Calculated properties

compound & symmetry & method & result & lab value \\
\hline
Sc2Au & I4/mmm & LDA & ρ 7.99 g/cm³; N(E$_{F}$) 1.18 per eV per atom & - \\
K$_{4}$BaP$_{2}$S & I4/mcm & r2SCAN & ρ 2.67 g/cm³; energy relative to competing phases 80 meV atom⁻¹; cohesive energy 2.77 eV per atom & - \\
Hg$_{3}$I & Cmmm & r²SCAN+rVV10 & ρ 9.79 g/cm³; energy relative to competing phases 63 meV atom⁻¹; cohesive energy 1.00 eV per atom; N(E$_{F}$) 0.19 per eV per atom & - \\
Na3MoO3F3 & R3 & r2SCAN & ρ 3.42 g/cm³; energy relative to competing phases -22 meV atom⁻¹; cohesive energy 4.64 eV per atom & - \\
LiCuZrS$_{3}$ & Cmc2$_{1}$ & r²SCAN+rVV10 & ρ 3.87 g/cm³; cohesive energy 4.87 eV per atom & - \\
Li3CuSi & P-6m2 & r²SCAN+rVV10 & ρ 2.33 g/cm³; energy relative to competing phases 114 meV atom⁻¹; cohesive energy 2.89 eV per atom; N(E$_{F}$) 0.32 per eV per atom & - \\
(HBr)(HI)$_{2}$ & Cmc2$_{1}$ & r²SCAN+rVV10 & ρ 3.59 g/cm³; cohesive energy 1.98 eV per atom & - \\
WI$_{2}$F$_{6}$ & Fmmm & optB86b-vdW & ρ 4.80 g/cm³; N(E$_{F}$) 0.187 per eV per atom & - \\
RaBaPt & R3m & r2SCAN & ρ 6.49 g/cm³; energy relative to competing phases -1 meV atom⁻¹; cohesive energy 3.74 eV per atom; N(E$_{F}$) 0.43 per eV per atom & - \\
LiIrSn$_{2}$ & Fm$\bar{3}$m & PBEsol & ρ 10.48 g/cm³; N(E$_{F}$) 0.34 per eV per atom & - \\
lanthanum nickel manganite & I4/m & r²SCAN+U & ρ 6.98 g/cm³; energy relative to competing phases 5 meV atom⁻¹ & - \\
KGeIF2 & P21/m & r²SCAN+rVV10 & ρ 3.53 g/cm³; energy relative to competing phases 84 meV atom⁻¹; cohesive energy 3.68 eV per atom & - \\
Pd3Sb & Fm-3m & r2SCAN & ρ 11.18 g/cm³; N(E$_{F}$) 0.44 per eV per atom & - \\
MgI2·2H2O & C2/m & rev-vdW-DF2 & ρ 3.31 g/cm³; energy relative to competing phases -13 meV atom⁻¹ & - \\
RbI$_{2}$ & P$\bar{1}$ & rev-vdW-DF2 & ρ 4.01 g/cm³; energy relative to competing phases 53 meV atom⁻¹ & - \\
Ta$_{3}$Ru$_{2}$Pt & Pmma & r2SCAN & ρ 16.26 g/cm³; energy relative to competing phases 96 meV atom⁻¹; cohesive energy 7.44 eV per atom; N(E$_{F}$) 0.72 per eV per atom & - \\
Ho$_{5}$Ru$_{2}$Cu$_{3}$ & R$\bar{3}$m & r2SCAN & ρ 10.32 g/cm³; energy relative to competing phases 9 meV atom⁻¹; N(E$_{F}$) 0.48 per eV per atom & - \\
Li$_{2}$B$_{3}$N$_{3}$Br$_{2}$ & P321 & r²SCAN+rVV10 & ρ 2.59 g/cm³; energy relative to competing phases 33 meV atom⁻¹; cohesive energy 5.46 eV per atom & - \\
Tl$_{3}$BiSe$_{3}$ & R3m & r2SCAN & ρ 7.84 g/cm³; energy relative to competing phases 51 meV atom⁻¹; cohesive energy 2.73 eV per atom & - \\
BiBrCl$_{2}$ & Pnma & r²SCAN+rVV10 & ρ 5.36 g/cm³; energy relative to competing phases 18 meV atom⁻¹; cohesive energy 2.73 eV per atom & - \\
LiNbO3-type lithium tantalate & - & r2SCAN & ρ 7.45 g/cm³; energy relative to competing phases -38 meV atom⁻¹; cohesive energy 6.56 eV per atom & density = 7.45 g/cm³ (trigonal, single crystal, 298 K) \\
Sc$_{16}$O$_{21}$ & P$\bar{1}$ & r2SCAN & ρ 3.94 g/cm³; energy relative to competing phases 98 meV atom⁻¹; cohesive energy 6.91 eV per atom; N(E$_{F}$) 0.16 per eV per atom & - \\
Pt$_{2}$MnAl & Fm$\bar{3}$m & r2SCAN & ρ 13.37 g/cm³; energy relative to competing phases 75 meV atom⁻¹; cohesive energy 5.41 eV per atom; N(E$_{F}$) 0.33 per eV per atom & - \\
NaAuS$_{2}$ & P4/mbm & r2SCAN & ρ 5.45 g/cm³; energy relative to competing phases 53 meV atom⁻¹; cohesive energy 3.18 eV per atom & - \\